Simulation summary

compound; space group; system; method; formation energy E_f [eV]
forsterite (magnesium orthosilicate); -; neutral v_{Si} defect, in the silicon-rich limit; r2SCAN meta-GGA; 13.72
SrP; P6̄2m, No. 189; neutral v_{Sr} defect, in the strontium-rich limit; r2SCAN meta-GGA; 4.31
Sr₃CaHf₄O₁₂; Pm, No. 6; neutral v_{O} defect, in the oxygen-rich limit; r2SCAN meta-GGA; 7.12
RuAsTe; P2₁/c, No. 14; neutral v_{As} defect, in the arsenic-rich limit; r2SCAN+rVV10; 4.17
HfZr₃N₂; P3̄m1, No. 164; neutral v_{N} defect, in the nitrogen-rich limit; r2SCAN meta-GGA; 4.07
CeIrSiN; P4/nmm, No. 129; neutral v_{N} defect, in the nitrogen-rich limit; r2SCAN meta-GGA; 2.79
Pt₂MnAl; I4/mmm, No. 139; neutral v_{Mn} defect, in the manganese-rich limit; r2SCAN meta-GGA; 1.22
β-Ge3N4; P63/m; neutral N vacancy, N-rich; r2SCAN meta-GGA; 3.07
LaBN₂; P1̄, No. 2; neutral v_{N} defect, in the nitrogen-rich limit; r2SCAN meta-GGA; 3.53
SrAgGe₂; Pnma, No. 62; neutral v_{Ag} defect, in the silver-rich limit; r2SCAN meta-GGA; 0.52
β-magnesium pyrovanadate; -; neutral Va_{O} defect, in the oxygen-rich limit; r2SCAN meta-GGA; 3.84
BiCuS₂; Pnma, No. 62; neutral v_{S} defect, in the sulfur-rich limit; r2SCAN+rVV10; 1.90
AuTi₅N₄; R3̄m, No. 166; neutral v_{N} defect, in the nitrogen-rich limit; r2SCAN meta-GGA; 2.98
ScPdGa; Pnma, No. 62; neutral v_{Ga} defect, in the gallium-rich limit; r2SCAN meta-GGA; 2.09
Ti7TaN8; Fm-3m; neutral N vacancy, N-rich; DFT (PBEsol); 2.65
Sc₂SiSe; Cmcm, No. 63; neutral v_{Se} defect, in the selenium-rich limit; r2SCAN+rVV10; 4.47
Sr₃Bi₂Se₆; R3̄m, No. 166; neutral v_{Se} defect, in the selenium-rich limit; HSE06+D3; 2.45
BaSrO₂; R3̄m, No. 166; neutral v_{O} defect, in the oxygen-rich limit; r2SCAN meta-GGA; 6.35
CuAlTe2; I-42d; neutral Cu vacancy, Cu-rich; r2SCAN+rVV10; 0.18
Ba₄MgAg₃; Pmm2, No. 25; neutral v_{Mg} defect, in the magnesium-rich limit; DFT (PBEsol); 0.28
CdZn₄Te₅; P3m1, No. 156; neutral v_{Zn} defect, in the zinc-rich limit; r2SCAN meta-GGA; 2.15
Ga8SnGeSb4Te2; P-42m; neutral Ga vacancy, Ga-rich; r2SCAN+rVV10; 1.67
BaSrAg3; Cmcm; neutral Sr vacancy, Sr-rich; r2SCAN meta-GGA; 1.95
Sr₄Nb₃O₁₀; I4/mmm, No. 139; neutral v_{O} defect, in the oxygen-rich limit; r2SCAN meta-GGA; 6.13